DFT results

| formula | space group | system | theory | remark | mean density of states in a window of roughly ±0.4 eV centred on EF [states/eV per atom] |
|---|---|---|---|---|---|
| GaIr3Y2 | P63/mmc | neutral V(Ir), supercell of 36 atoms | BEEF-vdW | - | 0.598 |
| Ir3Mo | P63/mmc | Cu(Mo), 1/6 substitution | BEEF-vdW | - | 0.668 |
| IrSiTi | P31m | neutral V(Ti), supercell of 27 atoms | rev-vdW-DF2 | doubtful: the average over energy may be far from the value at the Fermi level itself, and can even change the other way | 0.589 |
| CuGe2La2Ni | P-6m2 | - | r2SCAN | - | 0.636 |